Calculated properties

When HfCl4 adsorbed on a full inhibitor layer of imidazole (bound by imidazole + OH* → C3H3N2* + H2O; 3.3 per nm²) on amorphous HfO₂ with 6.7 OH/nm² (1.19 nm² cell) is calculated with transition-state theory on r²SCAN+rVV10 (remark: not checked against measurements; one patch of a glass that a learned potential made; with estimated vibrations), the activation energy for molecular desorption from the Arrhenius equation at 250 °C is 2.14 eV, the lg(A/s⁻¹) for desorption of the undissociated molecule, T = 250 °C is 18.5, the log10 k_des (k_des in s⁻¹) for desorption of the intact molecule at 150 °C is -7.0, the log10 k_des (k_des in s⁻¹) for desorption of the intact molecule at 250 °C is -2.1 and the log10 k_des (k_des in s⁻¹) for desorption of the intact molecule at 350 °C is 1.2.

When the reaction O-[C10H23Si]* + HfCp(NMe2)3 → O-Hf(C5H5)(NMe2)2* + [C10H23Si]NMe2 (HfCp(NMe2)3 = (cyclopentadienyl)tris(dimethylamido)hafnium) at a full inhibitor layer of (dimethylamino)dimethyl(octyl)silane (bound by SiMe2(nOct)(NMe2) + H* → SiC10H23* + C2H7N; 2.8 per nm²) on amorphous SiO₂ with 4.1 OH/nm² (1.45 nm² cell) is calculated with ωB97M-V//r²SCAN+rVV10 (remark: not checked against measurements; a higher saddle may lie on the way; an unconfirmed saddle; one patch of a glass that a learned potential made; the slab has a lower form), the transition-state energy relative to the separated reactants is 1.88 eV and the activation energy from the adsorbed state is 3.12 eV.

We ran r²SCAN+rVV10 on an inhibitor layer of 3-hexyne (bound by hexyne + H* → C6H11*) on O-terminated TiN(111) with 1 ML O on the sites of the next N layer and H on 1/3 of the O atoms (1.62 nm² cell, 0.6 molecules per nm²) and found that its average C-O bond length to the surface is 1.41 Å, its mean Bader charge of the largest adsorbed fragment of a molecule is 0.61 e and its difference in cell dipole moment, inhibited minus uninhibited surface (positive if its positive end points outward) is 0.04 e Å.